Computed values

α-titanium(III) oxide, point defect Si$_{\mathrm{O}}$, 1 in 24 by r2SCAN (remark: doubtful: the average over energy may be far from the value at the Fermi level itself, and can even change the other way) => N(E) within ~0.4 eV of E$_F$ 0.471 states/eV per atom
SrCoIrGe2 (F222) by PBEsol => N(E) within ~0.4 eV of E$_F$ 0.437 states/eV per atom
barium hexafluororhodate(IV) (No. 166), point defect S$_{\mathrm{F}}$, 1 in 18 by LDA => N(E) within ~0.4 eV of E$_F$ 0.643 states/eV per atom
AsTeY (No. 129), neutral point defect V$_{\mathrm{Y}}$, 48-atom cell by r²SCAN+SOC (remark: doubtful: the cells may differ in a second way, such as a distortion that only some of them made, so their differences needn't come from the stated change) => N(E) within ~0.4 eV of E$_F$ 0.336 states/eV per atom
Ca$_2$Pt$_3$Sn intermetallic (No. 166), point defect Pd$_{\mathrm{Pt}}$, 1 in 12 by PBEsol => N(E) within ~0.4 eV of E$_F$ 0.441 states/eV per atom
Ca$_5$Au$_2$ intermetallic (No. 15) by TASK => N(E) within ~0.4 eV of E$_F$ 0.717 states/eV per atom
zirconium titanium vanadium silicide Zr$_3$Ti$_3$V$_4$Si$_6$ (No. 38), neutral point defect Vac$_{\mathrm{Si}}$ (next to 2 Si, 2 Ti, 4 V and 3 Zr), 32-atom cell by LDA (remark: doubtful: the average over energy may be far from the value at the Fermi level itself, and can even change the other way) => N(E) within ~0.4 eV of E$_F$ 0.769 states/eV per atom
ZrTi$_2$Ni$_9$ intermetallic (No. 12), point defect Mo$_{\mathrm{Ti}}$, 1 in 6 by HSE06 => N(E) within ~0.4 eV of E$_F$ 0.231 states/eV per atom
Sc$_3$Pd$_2$Zn$_3$ intermetallic (No. 189), neutral point defect Zn$_{\mathrm{i}}$, 24-atom cell by PBEsol => N(E) within ~0.4 eV of E$_F$ 0.621 states/eV per atom
Ag3SeF2 (Immm), neutral He interstitial, 30-atom cell by HSE06 => N(E) within ~0.4 eV of E$_F$ 0.164 states/eV per atom
YGaAl$_2$ intermetallic (No. 123), neutral point defect Y$_{\mathrm{i}}$, 32-atom cell by r²SCAN+SOC => N(E) within ~0.4 eV of E$_F$ 0.394 states/eV per atom
TiCu4 (I4/m), Mg substituting for Ti, 1 in 6 by HSE06 => N(E) within ~0.4 eV of E$_F$ 0.215 states/eV per atom
Mo$_2$SSe$_7$Ti$_2$ (No. 156) by LDA => N(E) within ~0.4 eV of E$_F$ 0.321 states/eV per atom
Au$_2$In$_3$Sn intermetallic (No. 115), neutral point defect V$_{\mathrm{In}}$ (site 3 of 3), 24-atom cell by PBEsol => N(E) within ~0.4 eV of E$_F$ 0.345 states/eV per atom
Y$_2$AgZn$_4$Al$_3$ intermetallic (No. 115), neutral point defect V$_{\mathrm{Zn}}$ (site 3 of 3), 30-atom cell by r²SCAN+D3(BJ) => N(E) within ~0.4 eV of E$_F$ 0.424 states/eV per atom
BaCuBi intermetallic (No. 187) by LAK => N(E) within ~0.4 eV of E$_F$ 0.283 states/eV per atom
Pt$_7$Cu intermetallic (No. 225) by PBEsol => N(E) within ~0.4 eV of E$_F$ 1.166 states/eV per atom
hafnium titanium tantalum nitride Hf$_3$Ti$_2$TaN$_6$ (No. 12) by r²SCAN+SOC => N(E) within ~0.4 eV of E$_F$ 0.376 states/eV per atom
Zr5N2 (P-1), neutral N vacancy, 28-atom cell by r²SCAN+D3(BJ)-ATM => N(E) within ~0.4 eV of E$_F$ 0.695 states/eV per atom
Ca2MgAg4Al3 (P-4m2) by PBEsol => N(E) within ~0.4 eV of E$_F$ 0.508 states/eV per atom
CoAl$_5$ intermetallic (No. 140), neutral point defect V$_{\mathrm{Co}}$, 24-atom cell by HSE06 => N(E) within ~0.4 eV of E$_F$ 0.272 states/eV per atom
USn$_3$ intermetallic (No. 123), neutral point defect V$_{\mathrm{U}}$, 32-atom cell by mBEEF => N(E) within ~0.4 eV of E$_F$ 0.991 states/eV per atom, spin polarization near E$_F$ 19.14 %, maximum site-projected spin moment 2.442 μB
Zr$_2$MgTi$_5$Ru$_4$ intermetallic (No. 107), close pair by r²SCAN+SOC => N(E) within ~0.4 eV of E$_F$ 0.674 states/eV per atom
B2 RuV, point defect Nb$_{\mathrm{V}}$, 1 in 16 by r²SCAN+rVV10 => N(E) within ~0.4 eV of E$_F$ 1.414 states/eV per atom